Q: What does r²SCAN give for PdFeYSi₂ (space group No. 119) (remark: doubtful: it includes the strain energy of another functional's geometry)?
A: The heat of formation is -0.71 eV/atom.

Task: estimate the PET-OMAD-S+D3(BJ) (machine-learned potential) result for ordered BeZn₂Te₀.₅Se₂.₅ (space group No. 8).
Answer: heat of formation -0.54 eV/atom

Q: What does PET-OMAD-S (machine-learned potential) give for IrRu (space group No. 164)?
A: The heat of formation is -0.01 eV/atom.

Task: estimate the HSE06 result for AgLiSc₂Se₄ (space group No. 46).
Answer: heat of formation -1.51 eV/atom

Task: estimate the r²SCAN result for Ti₅Te₄ (space group No. 87).
Answer: heat of formation -0.78 eV/atom

Task: estimate the LAK result for AlAg₄Ti (space group No. 65) (remark: doubtful: it includes the strain energy of another functional's geometry).
Answer: heat of formation 0.17 eV/atom

Q: What does PBEsol+D3(BJ) give for AlMg₅Ca₆ (space group No. 71) (remark: doubtful: it includes the strain energy of another functional's geometry)?
A: The heat of formation is -0.10 eV/atom.

Q: What does r²SCAN give for ordered Ir₂Te₀.₇₅S₂.₂₅ (space group No. 1)?
A: The heat of formation is -0.32 eV/atom.

Task: estimate the MACE-MPA-0 (machine-learned potential) result for Ga₂InN₂As (space group No. 44) (remark: doubtful: it relaxed to a cell whose proportions differ from the given one's by over 8%).
Answer: heat of formation -0.13 eV/atom

Task: estimate the BEEF-vdW result for Zn₄Rh₂Y (space group No. 136) (remark: doubtful: it includes the strain energy of another functional's geometry).
Answer: heat of formation -0.45 eV/atom

Task: estimate the HSE06 result for Ni₂PdB (space group No. 63) (remark: doubtful: it includes the strain energy of another functional's geometry).
Answer: heat of formation -0.19 eV/atom

Q: What does HSE06 give for WRe₄Ta₂ (space group No. 12)?
A: The heat of formation is -0.19 eV/atom.

Q: What does PBEsol give for Ni₆Rh₅Co₃Pt₂ (space group No. 42)?
A: The heat of formation is 0.04 eV/atom.

Q: What does PBEsol give for PdMn₂Sc₃Ge₃ (space group No. 38) (remark: not the ground state)?
A: The heat of formation is -0.73 eV/atom.

Q: What does PBEsol give for ScPtPdZn (space group I-4m2)?
A: The heat of formation is -0.90 eV/atom.

Task: estimate the r2SCAN+D3(BJ)-ATM+SOC result for YPo (space group No. 225) (remark: doubtful: it includes the strain energy of another functional's geometry).
Answer: heat of formation -1.03 eV/atom